AlCu (R3̄m, No. 166) / SevenNet-0 (machine-learned potential) (remark: without LO-TO splitting) / highest Γ-point phonon frequency: 317 1/cm
LaTiAl₂O₆ (Imm2, No. 44) / MACE-MPA-0 (machine-learned potential) / min. optical phonon freq. at Γ (imag. as negative): -142.7 1/cm
Au4SnSb (R3) / DFT-r2SCAN / unit-cell parameter a: 5.559 Å / cell parameter along the c axis: 14.01 Å / density: 13.66 g/cm3 / mean distance to the closest neighbouring atom: 2.861 Å / min. Sb–1NN distance: 2.846 Å
InGa₄YN₆ (Cm, No. 8) / DFT-PBEsol / mean distance between the yttrium site and the 4 closest atoms: 2.192 Å
Y₃ReB₇ (Cmcm, No. 63) / DFT-PBE (remark: doubtful) / average DOS within approximately ±0.4 eV of the Fermi level: 0.274 states/eV per atom
Ca₂LaTaO₆ (Pmm2, No. 25) / SevenNet-0 (machine-learned potential) / min. optical phonon freq. at Γ (imag. as negative): -144.6 1/cm
SnSeN₂S (I4̄m2, No. 119), uniaxially strained by -1% along [110] / PET-MAD-S 1.6 (machine-learned potential) / strain energy: 0.914 meV/atom / uniaxial stress (+ tensile, − compressive): -1.688 GPa
ScLaLuAlO₆ (R3, No. 146) / DFT-r2SCAN / electron effective mass: 2.99 m_0
Pb3Ti2SiO9 (P4/mmm) / MACE-MPA-0 (machine-learned potential) / mean atomic volume: 12 Å³/atom
In2GaAlO6 (R3) / DFT-PBEsol / bulk elastic modulus: 195 GPa
TeI₂ (P4₂/mnm, No. 136) / r²SCAN+D3(BJ) / reciprocal of the direction-averaged inverse hole effective mass: 0.842 m_0
FeCoPt (P3m1, No. 156), cell parameters taken from FeCoNi / DFT-PBEsol / average DOS within approximately ±0.2 eV of the Fermi level: 1.317 states/eV per atom / ⟨v_F⟩: 3.204 10⁵ m/s / spin polarization P close to the Fermi level: 29.77 % / largest local spin magnetic moment μ_spin: 1.485 μB / orientationally averaged unscreened plasma frequency: 6.979 eV / intraband plasma frequency ω_p (E ∥ ab): 7.633 eV